Calculated properties

1. ZrSiTe [P4/nmm], r2SCAN structure: HSE06 + Boltzmann transport with a constant mean free path (remark: the same calculation in r2SCAN missed its lab check; without dispersion, so weakly bound layers or chains may lie too far apart; so anisotropic that a polycrystal's value can lie far from the mean) initial slope dρ_H/dB of the ordinary Hall resistivity for B ∥ a at 295 K (negative if electron-like) -14.4 ×10⁻¹⁰ m³/C, ordinary Hall coefficient R0 in the low-field limit (T = 295 K, H ∥ c, negative for electrons) 1.12 ×10⁻¹⁰ m³/C, ordinary ⟨RH⟩ (295 K, B → 0, orientation average) -9.23 ×10⁻¹⁰ m³/C
2. YPd2Si [Pnma], r2SCAN structure, axes c < b < a: PBEsol + Boltzmann transport with a constant relaxation time (remark: the same calculation in r2SCAN missed its lab check on Hall coefficients for a constant mean free path; so anisotropic that a polycrystal's value can lie far from the mean) initial slope dρ_H/dB of the ordinary Hall resistivity for B ∥ a at 295 K (negative if electron-like) -10.7 ×10⁻¹⁰ m³/C, ordinary low-field Hall coefficient RH for B ∥ b at 295 K (negative for electrons) 0.315 ×10⁻¹⁰ m³/C, ordinary Hall coefficient R0 in the low-field limit (T = 295 K, H ∥ c, negative for electrons) -6.21 ×10⁻¹⁰ m³/C, ordinary ⟨RH⟩ (295 K, B → 0, orientation average) -5.52 ×10⁻¹⁰ m³/C
3. ScCu4Sn [F-43m], r2SCAN structure: HSE06 + Boltzmann transport with a constant relaxation time (remark: the same calculation in r2SCAN missed its lab check on Hall coefficients for a constant mean free path; the lattice has imaginary phonons at 295 K in one or more functionals) ordinary RH at 295 K (low-field limit, negative if electron-like) -3.68 ×10⁻¹⁰ m³/C
4. titanium diphosphide [Pnma], r2SCAN structure, axes b < a < c: r2SCAN + Boltzmann transport with a constant relaxation time (remark: this method missed its lab check on Hall coefficients for a constant mean free path; so anisotropic that a polycrystal's value can lie far from the mean) initial slope dρ_H/dB of the ordinary Hall resistivity for B ∥ a at 295 K (negative if electron-like) 7.39 ×10⁻¹⁰ m³/C, ordinary low-field Hall coefficient RH for B ∥ b at 295 K (negative for electrons) -20.5 ×10⁻¹⁰ m³/C, ordinary Hall coefficient R0 in the low-field limit (T = 295 K, H ∥ c, negative for electrons) -7.38 ×10⁻¹⁰ m³/C, ordinary ⟨RH⟩ (295 K, B → 0, orientation average) -6.82 ×10⁻¹⁰ m³/C
5. La2Rh3Si5 [Ibam], r2SCAN structure, axes c < a < b: r2SCAN+SOC + Boltzmann transport with a constant relaxation time (remark: the same calculation in r2SCAN missed its lab check on Hall coefficients for a constant mean free path) initial slope dρ_H/dB of the ordinary Hall resistivity for B ∥ a at 295 K (negative if electron-like) -1.05 ×10⁻¹⁰ m³/C, ordinary low-field Hall coefficient RH for B ∥ b at 295 K (negative for electrons) -3.60 ×10⁻¹⁰ m³/C, ordinary Hall coefficient R0 in the low-field limit (T = 295 K, H ∥ c, negative for electrons) -0.616 ×10⁻¹⁰ m³/C, ordinary ⟨RH⟩ (295 K, B → 0, orientation average) -1.76 ×10⁻¹⁰ m³/C
6. RhPb [P6/mmm], r2SCAN structure: HSE06 + Boltzmann transport with a constant relaxation time (remark: the same calculation in r2SCAN missed its lab check on Hall coefficients for a constant mean free path; so anisotropic that a polycrystal's value can lie far from the mean) initial slope dρ_H/dB of the ordinary Hall resistivity for B ∥ a at 295 K (negative if electron-like) 3.18 ×10⁻¹⁰ m³/C, ordinary Hall coefficient R0 in the low-field limit (T = 295 K, H ∥ c, negative for electrons) -10.1 ×10⁻¹⁰ m³/C, ordinary ⟨RH⟩ (295 K, B → 0, orientation average) -1.23 ×10⁻¹⁰ m³/C
7. Sc3As2 [Pnma], r2SCAN structure, axes b < a < c: r2SCAN + Boltzmann transport with a constant relaxation time (remark: this method missed its lab check on Hall coefficients for a constant mean free path; the mean Hall coefficient's sign depends on the scattering that is assumed; so anisotropic that a polycrystal's value can lie far from the mean) initial slope dρ_H/dB of the ordinary Hall resistivity for B ∥ a at 295 K (negative if electron-like) -1.22 ×10⁻¹⁰ m³/C, ordinary low-field Hall coefficient RH for B ∥ b at 295 K (negative for electrons) 15.5 ×10⁻¹⁰ m³/C, ordinary Hall coefficient R0 in the low-field limit (T = 295 K, H ∥ c, negative for electrons) -0.376 ×10⁻¹⁰ m³/C, ordinary ⟨RH⟩ (295 K, B → 0, orientation average) 4.63 ×10⁻¹⁰ m³/C
8. LiZrSe2 [P-3m1], r2SCAN structure: PBEsol + Boltzmann transport with a constant mean free path (remark: the same calculation in r2SCAN missed its lab check; the lattice has imaginary phonons at 295 K in one or more functionals; so anisotropic that a polycrystal's value can lie far from the mean) initial slope dρ_H/dB of the ordinary Hall resistivity for B ∥ a at 295 K (negative if electron-like) -1.62 ×10⁻¹⁰ m³/C, ordinary Hall coefficient R0 in the low-field limit (T = 295 K, H ∥ c, negative for electrons) -3.83 ×10⁻¹⁰ m³/C, ordinary ⟨RH⟩ (295 K, B → 0, orientation average) -2.36 ×10⁻¹⁰ m³/C
9. L21 Cu2HfAl, r2SCAN structure: PBEsol + Boltzmann transport with a constant mean free path (remark: the same calculation in r2SCAN missed its lab check) ordinary RH at 295 K (low-field limit, negative if electron-like) -2.27 ×10⁻¹⁰ m³/C
10. SrPd2Bi2 [P21/m], r2SCAN structure, axes b < a < c: LAK + Boltzmann transport with a constant relaxation time (remark: the same calculation in r2SCAN missed its lab check on Hall coefficients for a constant mean free path; without dispersion, so weakly bound layers or chains may lie too far apart; a component's sign depends on the scattering that is assumed; so anisotropic that a polycrystal's value can lie far from the mean) ordinary ⟨RH⟩ (295 K, B → 0, orientation average) 3.71 ×10⁻¹⁰ m³/C
11. A15 Mo3Ge, r2SCAN structure: r2SCAN + Boltzmann transport with a constant mean free path (remark: this method missed its lab check; the mean Hall coefficient's sign depends on the scattering that is assumed; the bands' parts of the mean Hall coefficient nearly cancel, so unequal scattering could change even its sign) ordinary RH at 295 K (low-field limit, negative if electron-like) -0.500 ×10⁻¹⁰ m³/C
12. Mg5Hg3 [P63/mcm], r2SCAN structure: r2SCAN+SOC + Boltzmann transport with a constant relaxation time (remark: the same calculation in r2SCAN missed its lab check on Hall coefficients for a constant mean free path) initial slope dρ_H/dB of the ordinary Hall resistivity for B ∥ a at 295 K (negative if electron-like) 5.74 ×10⁻¹⁰ m³/C, ordinary Hall coefficient R0 in the low-field limit (T = 295 K, H ∥ c, negative for electrons) 6.92 ×10⁻¹⁰ m³/C, ordinary ⟨RH⟩ (295 K, B → 0, orientation average) 6.14 ×10⁻¹⁰ m³/C
13. SrPb [Cmcm], r2SCAN structure, axes c < a < b: HSE06 + Boltzmann transport with a constant relaxation time (remark: the same calculation in r2SCAN missed its lab check on Hall coefficients for a constant mean free path; a component's sign depends on the scattering that is assumed; so anisotropic that a polycrystal's value can lie far from the mean) initial slope dρ_H/dB of the ordinary Hall resistivity for B ∥ a at 295 K (negative if electron-like) -18.0 ×10⁻¹⁰ m³/C, ordinary low-field Hall coefficient RH for B ∥ b at 295 K (negative for electrons) 10.6 ×10⁻¹⁰ m³/C, ordinary Hall coefficient R0 in the low-field limit (T = 295 K, H ∥ c, negative for electrons) -3.06 ×10⁻¹⁰ m³/C, ordinary ⟨RH⟩ (295 K, B → 0, orientation average) -3.49 ×10⁻¹⁰ m³/C
14. La7Ir3 [P63mc], r2SCAN structure: LAK + Boltzmann transport with a constant mean free path (remark: the same calculation in r2SCAN missed its lab check) initial slope dρ_H/dB of the ordinary Hall resistivity for B ∥ a at 295 K (negative if electron-like) 3.40 ×10⁻¹⁰ m³/C, ordinary Hall coefficient R0 in the low-field limit (T = 295 K, H ∥ c, negative for electrons) 3.23 ×10⁻¹⁰ m³/C, ordinary ⟨RH⟩ (295 K, B → 0, orientation average) 3.34 ×10⁻¹⁰ m³/C
15. CdI2-type hafnium ditelluride: r2SCAN + Boltzmann transport with electron-phonon scattering (remark: this method missed its lab check on Hall coefficients for a constant mean free path; without dispersion, so weakly bound layers or chains may lie too far apart; its Fermi surface is small, so slight doping could change this greatly; it has a gap, or nearly one, in some functional, so may be no metal; the lattice has imaginary phonons at 295 K in one or more functionals; so anisotropic that a polycrystal's value can lie far from the mean; may not be converged; the phonons aren't converged) initial slope dρ_H/dB of the ordinary Hall resistivity for B ∥ a at 295 K (negative if electron-like) 308 ×10⁻¹⁰ m³/C, ordinary Hall coefficient R0 in the low-field limit (T = 295 K, H ∥ c, negative for electrons) 1040 ×10⁻¹⁰ m³/C, ordinary ⟨RH⟩ (295 K, B → 0, orientation average) 553 ×10⁻¹⁰ m³/C, Hall mobility μH limited by electron-phonon scattering (T = 295 K, from orientationally averaged quantities) 170 cm²/(V s)
16. WNiP2 [P63/mmc], r2SCAN structure: r2SCAN + Boltzmann transport with a constant relaxation time (remark: this method missed its lab check on Hall coefficients for a constant mean free path) initial slope dρ_H/dB of the ordinary Hall resistivity for B ∥ a at 295 K (negative if electron-like) 2.33 ×10⁻¹⁰ m³/C, ordinary Hall coefficient R0 in the low-field limit (T = 295 K, H ∥ c, negative for electrons) -8.93 ×10⁻¹⁰ m³/C, ordinary ⟨RH⟩ (295 K, B → 0, orientation average) -1.43 ×10⁻¹⁰ m³/C
17. Nb5Pt3O [P6_3/mcm], r2SCAN structure: r2SCAN+SOC + Boltzmann transport with a constant mean free path (remark: the same calculation in r2SCAN missed its lab check; the mean Hall coefficient's sign depends on the scattering that is assumed; may not be converged; so anisotropic that a polycrystal's value can lie far from the mean) initial slope dρ_H/dB of the ordinary Hall resistivity for B ∥ a at 295 K (negative if electron-like) 2.00 ×10⁻¹⁰ m³/C, ordinary Hall coefficient R0 in the low-field limit (T = 295 K, H ∥ c, negative for electrons) 5.65 ×10⁻¹⁰ m³/C, ordinary ⟨RH⟩ (295 K, B → 0, orientation average) 3.21 ×10⁻¹⁰ m³/C
18. FeAl6 [Cmcm], r2SCAN structure, axes b < a < c: HSE06 + Boltzmann transport with a constant mean free path (remark: the same calculation in r2SCAN missed its lab check; a component's sign depends on the scattering that is assumed; so anisotropic that a polycrystal's value can lie far from the mean) initial slope dρ_H/dB of the ordinary Hall resistivity for B ∥ a at 295 K (negative if electron-like) -1.64 ×10⁻¹⁰ m³/C, ordinary low-field Hall coefficient RH for B ∥ b at 295 K (negative for electrons) -3.95 ×10⁻¹⁰ m³/C, ordinary Hall coefficient R0 in the low-field limit (T = 295 K, H ∥ c, negative for electrons) 12.5 ×10⁻¹⁰ m³/C, ordinary ⟨RH⟩ (295 K, B → 0, orientation average) 2.29 ×10⁻¹⁰ m³/C
19. TiCuSi [Pnma], r2SCAN structure, axes b < a < c: r2SCAN + Boltzmann transport with a constant relaxation time (remark: this method missed its lab check on Hall coefficients for a constant mean free path) initial slope dρ_H/dB of the ordinary Hall resistivity for B ∥ a at 295 K (negative if electron-like) 0.712 ×10⁻¹⁰ m³/C, ordinary low-field Hall coefficient RH for B ∥ b at 295 K (negative for electrons) 5.46 ×10⁻¹⁰ m³/C, ordinary Hall coefficient R0 in the low-field limit (T = 295 K, H ∥ c, negative for electrons) 2.86 ×10⁻¹⁰ m³/C, ordinary ⟨RH⟩ (295 K, B → 0, orientation average) 3.01 ×10⁻¹⁰ m³/C
20. HfOsP [P-62m], r2SCAN structure: HSE06 + Boltzmann transport with a constant mean free path (remark: the same calculation in r2SCAN missed its lab check; a component's sign depends on the scattering that is assumed; so anisotropic that a polycrystal's value can lie far from the mean) initial slope dρ_H/dB of the ordinary Hall resistivity for B ∥ a at 295 K (negative if electron-like) 0.325 ×10⁻¹⁰ m³/C, ordinary Hall coefficient R0 in the low-field limit (T = 295 K, H ∥ c, negative for electrons) 18.0 ×10⁻¹⁰ m³/C, ordinary ⟨RH⟩ (295 K, B → 0, orientation average) 6.23 ×10⁻¹⁰ m³/C
21. Rh3P2 [P-4m2], r2SCAN structure: LAK + Boltzmann transport with a constant relaxation time (remark: the same calculation in r2SCAN missed its lab check on Hall coefficients for a constant mean free path; the lattice has imaginary phonons at 295 K in one or more functionals) initial slope dρ_H/dB of the ordinary Hall resistivity for B ∥ a at 295 K (negative if electron-like) 1.02 ×10⁻¹⁰ m³/C, ordinary Hall coefficient R0 in the low-field limit (T = 295 K, H ∥ c, negative for electrons) -1.15 ×10⁻¹⁰ m³/C, ordinary ⟨RH⟩ (295 K, B → 0, orientation average) 0.296 ×10⁻¹⁰ m³/C
22. Zr5Sn3Si [P6_3/mcm], r2SCAN structure: HSE06 + Boltzmann transport with a constant mean free path (remark: the same calculation in r2SCAN missed its lab check; so anisotropic that a polycrystal's value can lie far from the mean) initial slope dρ_H/dB of the ordinary Hall resistivity for B ∥ a at 295 K (negative if electron-like) -0.444 ×10⁻¹⁰ m³/C, ordinary Hall coefficient R0 in the low-field limit (T = 295 K, H ∥ c, negative for electrons) -3.60 ×10⁻¹⁰ m³/C, ordinary ⟨RH⟩ (295 K, B → 0, orientation average) -1.50 ×10⁻¹⁰ m³/C
23. Sr2Pt2In [C2/c], r2SCAN structure, axes b < c < a: r2SCAN+SOC + Boltzmann transport with a constant mean free path (remark: the same calculation in r2SCAN missed its lab check; a component's sign depends on the scattering that is assumed) ordinary ⟨RH⟩ (295 K, B → 0, orientation average) -5.65 ×10⁻¹⁰ m³/C
24. CsCl-type LaTl [Pm-3m], r2SCAN structure: PBEsol + Boltzmann transport with a constant mean free path (remark: the same calculation in r2SCAN missed its lab check; the mean Hall coefficient's sign depends on the scattering that is assumed) ordinary RH at 295 K (low-field limit, negative if electron-like) -0.212 ×10⁻¹⁰ m³/C